Calculated properties

Task: estimate the r2SCAN+SOC result for a vanadium-for-titanium substitution in Zr₂TiSi₂ (P4/mbm, tetragonal) (1 in 6).
Answer: substitution energy 0.5 eV

Q: What does r2SCAN give for a tin-for-zinc substitution (Sn_Zn) in LaAgZn₂ (Fm3̄m, cubic) (1 in 16)?
A: The substitution energy is -0.3 eV.

Q: What does SOGGA give for Ba substituting for Cs in CsHF (C2/m) (1 in 8)?
A: The substitution energy is -0.5 eV.

Q: What does r2SCAN+D4 give for a tellurium-for-antimony substitution (Te_Sb) (site 2 of 3) in SbS (P3̄m1, trigonal) (1 in 18) (remark: doubtful: the cells may differ in a second way, such as a distortion that only some of them made, so their differences needn't come from the stated change)?
A: The substitution energy is 0.8 eV.